Calculated properties

[r2SCAN on r2SCAN+rVV10 geometries] bare Ag(111), surface Ag atom (bonded to 9 Ag, and to Ti of the adsorbate; 0.1 Å below the adsorbate-free surface's top heavy atom) beside the adsorbed product of the step TiCl4 → TiCl3* + Cl*, coverage 0.87 per nm² (remark: the product may have lower forms): Bader atomic charge q(Ag) in the electronic ground state = -0.23 e, final-state Bader charge of Ag, including the core-hole charge = 0.15 e
[HISS] an N vacancy near the interface of SiO2 on the polar faces of Al0.25Ga0.75N, 5.9 Å into the Al0.25Ga0.75N from interface 2, the N face, (000-1), of Al0.25Ga0.75N against SiO2, total charge +2, reaction: H in the N vacancy → the vacancy + H on a nearby anion (remark: one path at one site in one model; the products have a lower arrangement; not checked against measurements): barrier height for the reverse reaction = 0.92 eV, reaction energy ΔEr (EFS − EIS) = 1.74 eV
[r²SCAN] tantalum hemicarbide (Ta2C) (space group #164), vacancy-mediated Mg diffusion, substitutional on the Ta site, paired with V_Ta (remark: this method missed its lab check): Ea for diffusion at constant cv = 3.01 eV
[PBE0-D3(BJ)/SMD//B3LYP-D4 with no outer waters] aqueous conversion of [Ga(CH2N5)(CH3N5)(OH)2(H2O)] (trigonal bipyramidal, singlet, ligand bound by 2 ring N, protonated at ring N) to [Ga(CH3N5)2(OH)3] (trigonal bipyramidal, singlet, ligand bound by 2 ring N, protonated at ring N ×2), balanced by liquid water; ligand, in any protonation state: 5-aminotetrazolate (remark: not checked against measurements): ΔG° at 25 °C = 3.5 kJ mol⁻¹
[HISS] tetragonal germanium dioxide, point defect Cr_Ge, net spin moment: 2 μB for charge 0, 3 μB for charge -1 (remark: such barriers missed their lab check, and real ones can be far lower): classical thermal barrier for electron capture from the 1D configuration-coordinate model, starting charge state 0 = 1.43 eV, activation barrier for capture of an electron at charge 0, Marcus model = 1.49 eV, ΔEb for hole capture, q = -1 (classical, from potential energy curves along the configuration coordinate) = 0.15 eV, nonradiative hole capture barrier in the Marcus approximation, charge state -1 before capture = 0.13 eV
[LDA on r2SCAN+rVV10 geometries] a free-standing (0001) film of 7 cation layers cut from α (corundum, R-3c) Al2O3, indexed on a 4.8 × 4.8 × 13.0 Å cell, 2×2 cell, bare, doped with 2 Mg for Al and 1 O vacancy per 78 Å² cell, dopants in the second cation layer (remark: the same calculation in r2SCAN+rVV10 missed its lab check): segregation energy relative to the film centre, negative if favourable = -0.062 eV per Mg
[r2SCAN+rVV10] a-InGaZnO4 surface at a coverage of 6.9 OH/nm², loss peak (mostly the O-H stretch of weakly hydrogen-bonded OH bonded to Ga and W) in the infrared difference spectrum (after less before, reacting groups only, field normal to the surface, 20 cm-1 line width) of the step O-WF5* + H2O → O-WF4(OH)* + HF (earlier: WF6 binds at O-H and loses F as HF), 1.2 nm² supercell (remark: not checked against measurements; one small patch, and a learned potential made the glass; the product may have lower forms): lost infrared intensity, normalised to one cell and quoted for a single line of matching height = 45 km/mol
[optB88-vdW on rev-vdW-DF2 geometries] bare GaN(10-10), ordered monolayer of the sulfonic acid C18H38O3S (R-SO3H → RSO3* + H*, R = octadecyl, H* on a surface anion), 3.04 molecules per nm², 1 per cell (remark: this kind of calculation missed its lab check; such changes were mostly too negative): Φ_coated − Φ_uncoated (step in E_vac at zero band bending) = -0.43 eV
[r2SCAN on HSE06 geometries] corundum (alumina), point defect Os_Al, charge +3, spin 1, about C1 symmetry, nucleus: Os with 6 O at 1.83 to 1.96 Å, part of the defect and with the most spin: net spin within the atom's Voronoi cell = 1.260 electrons
[HSE06 ΔSCF on r2SCAN+rVV10 geometries] amorphous HfO2 with 6.7 OH per nm², Cl atom (in Cl5W; bonded to W; Cl-W 2.27 Å; one of 3 alike) of reacted WCl6 (split into Cl5W (on Hf and O) and Cl (on Hf)), coverage 0.84 per nm² (remark: not checked against measurements; one small patch, and a learned potential made the glass; other products may be lower; less sure, as electrons probably drifted into a level that the hole pulls down): ΔBE(Cl 2p3/2) vs. Cl bonded to W in WCl6(g) = -1.41 eV
[r2SCAN ΔSCF on r2SCAN+rVV10 geometries] dimerized (100) surface of Si0.5Ge0.5 with (2×1) periodicity and one chlorine atom adsorbed on each dimer atom, N atom (in FN; bonded to F, and to Si and Ge of the surface) of reacted NF3 (split into FN (on Ge and Si), F (on Si) and F (on Ge)), coverage = 0.82/nm2 (remark: one random arrangement of the alloy; other products may be lower; less sure, as electrons probably drifted into a level that the hole pulls down): BE(N 1s) relative to E_vac of the surface prior to adsorption (single-line experimental calibration) = 404.75 eV
[DD-PBE0 on HSE06 geometries] HfZrO4 (space group Pc), Au on Hf's site, polar orthorhombic phase, Hf and Zr in alternate (001) planes, charge -2, spin 1/2, about C1 symmetry, nucleus: Zr with 7 O at 2.05 to 2.23 Å, 3.44 Å from the atom with the most spin (remark: not checked against measurements): CQ(⁹¹Zr) = -21.2 MHz
[HSE] zinc-blende GaAs (space group F-43m), Au on Ga's site, charge +1, spin 3/2, about C3v symmetry, nucleus: As with 4 Ga at 2.45 to 2.46 Å, 6.19 Å from the atom with the most spin, mean of 6 alike (remark: the ground state is unsure): quadrupole coupling constant e²qQ/h of ⁷⁵As = 14.0 MHz, quadrupole asymmetry parameter = 0.53, net spin within the atom's Voronoi cell = 0.045 electrons, Ns↑ − Ns↓ in the atom's PAW sphere = 0.001 electrons, integrated p spin density inside the atomic PAW sphere = 0.027 electrons
[PBEsol on HSE06 geometries] rutile titanium dioxide (space group #136), point defect Hg_Ti, charge -1, spin 1/2, about Ci symmetry, nucleus: Hg with 6 O at 2.11 to 2.31 Å, part of the defect and with the most spin (remark: this charge is never the stable one): net spin within the atom's Voronoi cell = 0.216 electrons
[PBEsol on r2SCAN geometries] amorphous Al2O3 between TiN(001) electrodes, interstitial O (1.9 Å into the amorphous Al2O3 from the electrode's outer plane; nearest its centre are O at 0.0 Å, Al at 1.9 Å and Al at 1.9 Å) in a stack (remark: atoms' shifts narrowly missed their lab check; one small model of the interface; the stack has a lower, rebuilt form; includes a wider rearrangement of the stack): defect-induced O 1s BE shift in the initial-state approximation (one atom, 2.7 Å from the defect center) = -0.38 eV, defect-induced Al 2p BE shift in the initial-state approximation (one atom, 2.8 Å from the defect center) = -0.29 eV, defect-induced O 1s BE shift in the initial-state approximation (one atom, 2.9 Å from the defect center) = -0.41 eV, defect-induced Al 2p BE shift in the initial-state approximation (one atom, 2.9 Å from the defect center) = -0.55 eV, initial-state N 1s core-level shift (CLS) in binding energy due to the defect for a single atom at 3.0 Å from its centre (lower in value of 2 inequivalent sites there) = -0.07 eV, initial-state contribution to the defect-induced N 1s binding-energy shift ΔEB of an individual atom 3.0 Å from the defect center (algebraically higher of 2 distinct shifts at that distance) = 0.00 eV
[r2SCAN on r2SCAN+rVV10 geometries] pristine InP(110), surface In atom (bonded to 2 P, and to O of the adsorbate; 0.6 Å below the adsorbate-free surface's top heavy atom) beside reacted RuO4 (split into O3Ru (on In and P) and O (on In and P)), coverage = 0.68/nm2 (remark: other products may be lower): Bader atomic charge q(In) in the electronic ground state = 1.07 e, final-state Bader charge of In, including the core-hole charge = 1.23 e